otherwise H-covered Si(001)-2×1, band of the umbrella of SiH3 bonded to Si (one mode per cell) at the reacting site after the step Si2H6(g) → Si2H5* + H* (at the two atoms of one dimer (bare Si and bare Si)), 2.4 nm² cell by DFT (PBEsol) (remark: not checked against measurements; the product may have lower forms; rough, from few k-points) => infrared intensity per cell, sum of the two in-plane polarizations 300 km/mol
β-Si₃N₄(0001) with NH₂ and NH coverages of 6.0 and 6.0 nm⁻², band of the symmetric N-H stretch of hydrogen-bonded NH2 bonded to Hf and Si (one mode per cell) at the reacting site after the step N-H* + Hf(OMe)4 → N-Hf(OMe)3* + MeOH, 1.5 nm² surface cell by DFT (PBEsol) (remark: not checked against measurements; the product may have lower forms) => IR band intensity per simulation cell (electric field along the surface normal) 4.6 km/mol
a-SiO₂ (4.1 OH/nm²), band of the C-H stretch of CH2 bonded to C and N (the higher in wavenumber of 2 such; one mode per cell) at the reacting site after the step O-H* + O-Hf(NEtMe)3* → (O)2Hf(NEtMe)2* + HNEtMe (earlier: Hf(NEtMe)4 binds at O-H and loses NEtMe as HNEtMe), 1.5 nm² surface cell by r2SCAN+rVV10 (remark: not checked against measurements; one small patch, and a learned potential made the glass; the product may have lower forms) => IR band intensity per simulation cell (electric field along the surface normal) 0.3 km/mol
hydroxylated monoclinic HfO2(-111), with 2.3 terminal OH and 2.3 bridging OH per nm², band of the bend of OH bonded to Hf (one mode per cell) at the reacting site before the step OH* + CF3COOH → O2CCF3* + H2O, 1.3 nm² cell by DFT (PBEsol) (remark: not checked against measurements) => IR band intensity per simulation cell (electric field along the surface normal) 18 km/mol
H-terminated Ge(100)-(2×1) (one H per dimer atom), band of the umbrella of CH3 bonded to Si (3 modes per cell) at the reacting site after the step Ge-H* + SiMe3(NMe2) → Ge-SiMe3* + HNMe2, 1.3 nm² surface cell by r2SCAN+rVV10 (remark: not checked against measurements; this method's intensities are noisy on Si and Ge, and weak ones by twofold or more; the product may have lower forms) => IR band intensity per simulation cell (electric field along the surface normal) 8.0 km/mol
surface-hydroxylated α-Al₂O₃(0001) with bridge-bonded OH at an areal density of 15.3 nm⁻², band of the O-H stretch of hydrogen-bonded OH bonded to two Al (one mode per cell) at the reacting site after the step O-H* + MoOCl4 → O-MoOCl3* + HCl, 1.4 nm² surface cell by rev-vdW-DF2 (remark: not checked against measurements; the product may have lower forms) => IR band intensity per simulation cell (electric field along the surface normal) 1.5 km/mol
hydroxylated β-Ga₂O₃(010) (5.8 terminal OH/nm², 5.8 bridging OH/nm²), band of the bend of OH bonded to Ga (the 2nd highest in wavenumber of 4 such; 2 modes per cell), 1.4 nm² surface cell by rev-vdW-DF2 (remark: not checked against measurements) => IR band intensity per simulation cell (electric field along the surface normal) 49 km/mol
AlN(10-10), with one NH2 on each top Al and one H on each top N, band of the antisymmetric Al-N stretch of NH bonded to three Al (mixed with the skeletal bend at NH bonded to three Al; skeletal bend at Al bonded to four N; 9 modes per cell), 0.9 nm² cell by DFT (PBEsol) (remark: not checked against measurements) => IR band intensity per simulation cell (electric field along the surface normal) 5.2 km/mol
bare Ru(0001), band of the C-H stretch of CH3 bonded to Ru and Si (the 3rd highest in wavenumber of 3 such; one mode per cell) at the reacting site before the step Cl* + SiMe3* → SiMe3Cl (earlier: SiMe3Cl dissociates at its bond to Cl), 1.0 nm² cell by DFT (PBEsol) (remark: not checked against measurements) => IR band intensity per simulation cell (electric field along the surface normal) 0.0 km/mol
Co(0001), with a full layer of H in fcc hollows, band of the in-plane vibration of H bonded to three Co (the 4th highest in wavenumber of 4 such; 6 modes per cell), 0.8 nm² surface cell by DFT (PBEsol) (remark: not checked against measurements) => IR band intensity per simulation cell (electric field along the surface normal) 0.0 km/mol
GaN(101̄0) surface with each top-layer Ga capped by one NH₂ and each top-layer N by one H, band of the scissor of NH2 bonded to Ga (6 modes per cell), 1.0 nm² surface cell by DFT (PBEsol) (remark: not checked against measurements; rough, from few k-points) => infrared intensity per cell, sum of the two in-plane polarizations 6.6 km/mol
clean AlAs(110), band of the skeletal bend at C bonded to As and three C (mixed with the C-C stretch of CH3 bonded to C; rock of CH3 bonded to C; the highest in wavenumber of 3 such; 2 modes per cell) at the reacting site after the step AsH2C(CH3)3(g) → AsHC(CH3)3* + H* (at two bonded surface atoms (bare Al and bare As)), 1.4 nm² surface cell by r2SCAN+rVV10 (remark: not checked against measurements; the product may have lower forms) => IR band intensity per simulation cell (electric field along the surface normal) 0.8 km/mol
ZnS(110) (B3 structure) with a partially dissociated H₂S layer (1:1 with surface Zn, one-third present as SH + H), band of the S-H stretch of SH bonded to three Zn (2 modes per cell), 1.2 nm² surface cell by rev-vdW-DF2 (remark: not checked against measurements) => IR band intensity per simulation cell (electric field along the surface normal) 5.5 km/mol